rhombohedral F₆NiPb (R3̄)
functional: LDA
total magnetic moment per atom: 0.25 Bohr magnetons per atom

(001)-oriented orthorhombic DyIn₂Ni surface (Cmcm), 3.7 Å thin film
functional: r²SCAN+SOC
total magnetic moment per atom: 1.30 Bohr magnetons per atom

WMo2Co2 (I4mm), (100) surface, 10.8 Å film
functional: r²SCAN+rVV10
total magnetic moment per atom: 0.52 Bohr magnetons per atom

(110)-oriented β-erbium disilicate surface, 5.3 Å thin film
functional: HSE06
total magnetic moment per atom: 0.55 Bohr magnetons per atom

(100)-oriented tetragonal Co₂NiPd surface (I4̄m2), 5.4 Å thin film
functional: BLYP
total magnetic moment per atom: 1.20 Bohr magnetons per atom

tetragonal As₂BaCrCu (I4̄m2)
functional: MVS
total magnetic moment per atom: 0.60 Bohr magnetons per atom

L12 Fe3Ga (Pm-3m)
functional: PBEsol
total magnetic moment per atom: 1.71 Bohr magnetons per atom

tetragonal InNi₂Np₂ (P4/mbm)
functional: vdW-DF2
remark: not the ground state
total magnetic moment per atom: 1.41 Bohr magnetons per atom

rhombohedral BaO₃V (R3̄m)
functional: rVV10
remark: doubtful: the k-mesh, or the interpolation on it, may be too coarse
total magnetic moment per atom: 0.06 Bohr magnetons per atom

monoclinic IrLi₂Na₂O₄ (C2/m)
functional: r²SCAN+rVV10
total magnetic moment per atom: 0.11 Bohr magnetons per atom

BaRuPtO6 (P312), (11-20) surface, 7.9 Å film
functional: PBEsol
total magnetic moment per atom: 0.18 Bohr magnetons per atom

(110)-oriented orthorhombic Co₂Ga₈Mn surface (Cmmm), 12.8 Å thin film
functional: HSE06
total magnetic moment per atom: 0.44 Bohr magnetons per atom

(100)-oriented monoclinic Mn₂O₈Sn₃ surface (C2/m), 10.0 Å thin film
functional: WC
total magnetic moment per atom: 0.77 Bohr magnetons per atom

(110)-oriented tetragonal ordered FeGa₀.₂Al₀.₈ surface (P4/mmm), 6.0 Å thin film
functional: HSE06
total magnetic moment per atom: 1.26 Bohr magnetons per atom

(010)-oriented monoclinic AgCl₆CrTl₂ surface (C2/m), 6.9 Å thin film
functional: r²SCAN
total magnetic moment per atom: 0.30 Bohr magnetons per atom

(100)-oriented orthorhombic O₄Ti₂V surface (Fdd2), 9.5 Å thin film
functional: PBEsol
total magnetic moment per atom: 0.23 Bohr magnetons per atom

(100)-oriented tetragonal SSbU surface (P4/nmm), 6.0 Å thin film
functional: PBEsol
total magnetic moment per atom: 0.75 Bohr magnetons per atom

hexagonal CuGeU (P6̄m2)
functional: optPBE-vdW
total magnetic moment per atom: 0.89 Bohr magnetons per atom

(100)-oriented tetragonal FeSiY surface (P4/nmm), 8.0 Å thin film
functional: BEEF-vdW
total magnetic moment per atom: 0.21 Bohr magnetons per atom

cubic FeNbO₆Pb₂ (Fm3̄m)
functional: MGGAC
total magnetic moment per atom: 0.50 Bohr magnetons per atom

TbH2O2Cl (P21/m), (010) surface, 5.4 Å film
functional: PBEsol
remark: not the ground state
total magnetic moment per atom: 1.00 Bohr magnetons per atom

(110)-oriented cubic neptunium monotelluride surface (Fm3̄m), 4.3 Å thin film
functional: r²SCAN+SOC
total magnetic moment per atom: 2.44 Bohr magnetons per atom

(100)-oriented tetragonal MgSnTm surface (I4/mmm), 4.4 Å thin film
functional: PBEsol
total magnetic moment per atom: 0.44 Bohr magnetons per atom

(100)-oriented orthorhombic Co₅Ni₂Rh surface (Pmmn), 10.1 Å thin film
functional: PBEsol
total magnetic moment per atom: 1.37 Bohr magnetons per atom